Simulation summary

Within HSE06, a rhenium-for-hafnium substitution in HfO4Zr (space group Cmmm) is found to have a shortest Re–O bond length, q = -3 of 2.04 Å and an off-center distance of the Re dopant, charge state -3 of 0.26 Å.
Within r²SCAN, a rhenium-for-aluminum substitution in Al2MgO4 spinel is found to have a shortest Re–O bond length, q = +2 of 1.97 Å, an off-center distance of the Re dopant, charge state +2 of 0.00 Å, a shortest Re–O bond length, q = +1 of 2.03 Å, an off-center distance of the Re dopant, charge state +1 of 0.00 Å, a shortest Re–O bond length, q = 0 of 2.08 Å and an off-center distance of the Re dopant, charge state 0 of 0.00 Å.
Within HSE06, a rhenium-for-copper substitution in Cu2O (space group Pn-3m) is found to have a shortest Re–O bond length, q = +1 of 2.00 Å, an off-center distance of the Re dopant, charge state +1 of 0.00 Å, a shortest Re–O bond length, q = 0 of 2.01 Å, an off-center distance of the Re dopant, charge state 0 of 0.00 Å, a shortest Re–O bond length, q = -1 of 2.00 Å and an off-center distance of the Re dopant, charge state -1 of 0.21 Å.